| Formula | Space group | System | Functional | Remark | Result | experiment |
|---|---|---|---|---|---|---|
| LiScSn | F-43m | - | GGA-PBEsol | - | lowest optical phonon at the zone centre (negative if imaginary) 169.6 cm⁻¹ | - |
| SeTeZn<sub>2</sub> | P-4m2 | - | LDA | - | lowest optical phonon at the zone centre (negative if imaginary) 55.40 cm⁻¹ | - |
| GaInSe<sub>2</sub> | - | nanosheet, +0.75% in-plane biaxial strain | PET-MAD-S 1.6+D3(BJ) (machine-learned potential) | - | lowest optical phonon at the zone centre (negative if imaginary) 43.00 cm⁻¹ | - |
| Cd<sub>2</sub>SSe | P-4m2 | biaxial ε<sub>∥</sub> = +1.5%, (001) plane | SevenNet-0 (machine-learned potential) | - | lowest optical phonon at the zone centre (negative if imaginary) 51.19 cm⁻¹ | - |
| full-Heusler MnNi<sub>2</sub>Sn | - | - | PET-OMat-S (machine-learned potential) | - | lowest optical phonon at the zone centre (negative if imaginary) 135.0 cm⁻¹ | - |
| CdO<sub>6</sub>Sn<sub>2</sub>Zn | R3 | - | SevenNet-0 (machine-learned potential) | - | lowest optical phonon at the zone centre (negative if imaginary) 98.36 cm⁻¹ | - |
| Ga<sub>2</sub>SeTe | - | nanosheet, uniaxial Δa/a<sub>0</sub> = -1%, with a the shortest lattice vector | PET-OMat-S (machine-learned potential) | - | lowest optical phonon at the zone centre (negative if imaginary) 45.19 cm⁻¹ | - |
| BrCsGeI<sub>2</sub> | Pmmm | biaxial ε<sub>∥</sub> = +1%, (001) plane | r²SCAN | - | lowest optical phonon at the zone centre (negative if imaginary) -126.5 cm⁻¹ | - |
| germanium-IV | - | under 2 GPa | GFN1-xTB (tight binding) | - | lowest optical phonon at the zone centre (negative if imaginary) 72.39 cm⁻¹ | - |
| C<sub>3</sub>MoTa<sub>2</sub> | C2/m | - | PET-OMat-S (machine-learned potential) | - | lowest optical phonon at the zone centre (negative if imaginary) -73.79 cm⁻¹ | - |
| CFeRe<sub>2</sub>Sn | P4/mmm | - | MACE-MPA-0 (machine-learned potential) | not the ground state | lowest optical phonon at the zone centre (negative if imaginary) 17.74 cm⁻¹ | - |
| 2H-tungsten diselenide | - | biaxial ε<sub>∥</sub> = -2%, (0001) plane | GFN1-xTB (tight binding) | - | lowest optical phonon at the zone centre (negative if imaginary) 24.94 cm⁻¹ | - |
| AlCu | P4/mmm | - | GGA-PBEsol | - | lowest optical phonon at the zone centre (negative if imaginary) 233.6 cm⁻¹ | - |
| Mg<sub>5</sub>Se<sub>4</sub>Te | I-4m2 | - | PET-MAD-S 1.6 (machine-learned potential) | - | lowest optical phonon at the zone centre (negative if imaginary) 49.21 cm⁻¹ | - |
| Ir<sub>2</sub>NiPtSi<sub>4</sub> | Pm | - | PET-OMat-S (machine-learned potential) | - | lowest optical phonon at the zone centre (negative if imaginary) 75.13 cm⁻¹ | - |
| MoS<sub>3</sub>SeW | P3m1 | biaxial ε<sub>∥</sub> = -1.5%, (0001) plane | PBE+D3(BJ) | - | lowest optical phonon at the zone centre (negative if imaginary) 33.66 cm⁻¹; mean electronic relative permittivity 12.66; long-wavelength refractive index (mean over directions) 3.558 | - |
| half-Heusler AuMgSn | - | under 1.5 GPa | PET-MAD-S 1.6 (machine-learned potential) | - | lowest optical phonon at the zone centre (negative if imaginary) 137.6 cm⁻¹ | - |
| molybdenum diselenide | - | nanosheet, -3% in-plane biaxial strain | PET-OMAD-S (machine-learned potential) | - | lowest optical phonon at the zone centre (negative if imaginary) 165.4 cm⁻¹ | - |
| ScIn2AlO6 | R3 | - | MACE-MPA-0+D3(BJ) (machine-learned potential) | - | lowest optical phonon at the zone centre (negative if imaginary) 137.2 cm⁻¹ | - |
| wurtzite aluminum nitride | - | (0001) in-plane biaxial strain of +1.5%, no out-of-plane cell relaxation | GGA-PBE | - | lowest optical phonon at the zone centre (negative if imaginary) 240.0 cm⁻¹; mean electronic relative permittivity 4.603 | unstrained AlN (P63mc): electronic permittivity 4.6 |
| Pb<sub>2</sub>Se<sub>3</sub>Sn | P-3m1 | under 3 GPa | MACE-MPA-0 (machine-learned potential) | - | lowest optical phonon at the zone centre (negative if imaginary) 48.95 cm⁻¹ | - |
| B2NP | R3m | +0.75% biaxial strain in the (0001) plane | GGA-PBE | - | lowest optical phonon at the zone centre (negative if imaginary) 296.1 cm⁻¹ | - |
| CuTi | R-3m | - | SevenNet-l3i5 (machine-learned potential) | - | lowest optical phonon at the zone centre (negative if imaginary) 108.7 cm⁻¹ | - |
| rock-salt lanthanum arsenide | Fm-3m | +1.5% strain along [110], no Poisson relaxation | GGA-PBEsol | - | lowest optical phonon at the zone centre (negative if imaginary) 119.7 cm⁻¹ | - |